Computed values

## Zr₅Al₂C₃ in R3̄m, rhombohedral
DFT-r2SCAN results
B0: 142 GPa

## YCuGa in C2/m
DFT-r2SCAN results
B0: 87 GPa

## NbMnGe in Pnma
DFT-r2SCAN results
B0: 140 GPa

## LaBiTe in Pnma, orthorhombic
r2SCAN+rVV10 results
B0: 55 GPa

## Sr₂Ir₄GeAs₃ in P4̄m2, tetragonal
DFT-r2SCAN results
B0: 141 GPa

## CuAuS in Cmcm
DFT-r2SCAN results
B0: 69 GPa

## Rb₆Te₂O₉ in C2/c, monoclinic
DFT-r2SCAN results
B0: 30 GPa

## SrCa₂Zn₂ in P4/mbm, tetragonal
DFT-r2SCAN results
B0: 27 GPa

## NaBa₂O in Cmme, orthorhombic
r2SCAN+rVV10 results
B0: 11 GPa

## Zr₃Nb₂Ga₃ in P6₃/mcm, hexagonal
DFT-r2SCAN results
B0: 137 GPa

## NiPdS4 in C2/c
r2SCAN+rVV10 results
B0: 52 GPa

## Zr₃RhIrIn₃ in P6̄, hexagonal
DFT-r2SCAN results
B0: 131 GPa

## Sr2ZnSbN in P21/m
r2SCAN+rVV10 results
B0: 52 GPa

## Sn₆Sb₂AsTe₃ in C2/m, monoclinic
r2SCAN+rVV10 results
B0: 55 GPa

## C₁₈H₁₆Cl₂N₂O₁₀ in P1̄, triclinic
r2SCAN+rVV10 results
B0: 14 GPa